Calculations on Al6P5As (C222) with MS2 yield a theoretical band gap of 1.86 eV.
Calculations on Ag2VPO6 (C2/m) (-1% biaxial strain in the (010) plane) with AM05 yield a theoretical band gap of 1.72 eV.
With HSE06 hybrid DFT, we obtain for Na2CdCl4 (Cmmm) a theoretical band gap of 5.36 eV.
Calculations on BaSrCu3O5 (Amm2) with HISS+SOC yield a theoretical band gap of 0.00 eV.
With optB88-vdW, we obtain for TlIn4Cl2Br3 (C2/m) a theoretical band gap of 1.52 eV.
With HSE06 hybrid DFT, we obtain for GeSi2 (Imma) a theoretical band gap of 1.05 eV.
With MS2, we obtain for GaB2N2P (I-4m2) (at 9 GPa) a theoretical band gap of 1.15 eV.
With HSE06 hybrid DFT, we obtain for ordered Ga0.6Al0.4Sb (C2) a theoretical band gap of 1.31 eV. In the lab, Ga0.6Al0.4Sb (alloy, F-43m) shows a band gap of 1.16 eV (300 K, cast ingot, p-type 8.6e17 to 2.8e18 cm-3, optical).